As-doped Si(001) with −4% applied strain in H ambient (Δμ_H = −0.2 eV) was studied in r2SCAN, where its surface energy equals 0.487 J/m², its clearing potential equals -1.02 eV, its mean surface stress equals 1.07 N/m, its distance to a phase boundary equals 0.098 eV and its segregation energy equals -0.883 eV.